Computed values

| Formula | Symmetry | System | Functional | Result |
|---|---|---|---|---|
| WGe2 (tungsten digermanide) | I4/mmm | uniaxial [110] strain of -1% | r2SCAN | mean lateral strain ε_lat 0.149 % |
| potassium sodium lead bromide KNaPb2Br6 | R3 | uniaxial [1-100] strain of +0.8% | BEEF-vdW | energy difference ΔE with respect to the unstrained lattice 0.085 meV per atom; stress along the uniaxial loading direction (positive for tension) 0.112 GPa |
| Ca-Y-Ir-Ga compound CaYIr2Ga | Imm2 | applied [001]–[100] shear of +4.5% | PBEsol | DOS within ~0.2 eV of EF 0.542 states/eV per atom; energy difference ΔE with respect to the unstrained lattice 5.914 meV per atom; tangential stress 2.119 GPa |
| Sc2S2Se | Immm | +2% [001] uniaxial strain, lateral dimensions fixed | r2SCAN | energy difference ΔE with respect to the unstrained lattice 2.048 meV per atom; stress along the uniaxial loading direction (positive for tension) 1.594 GPa |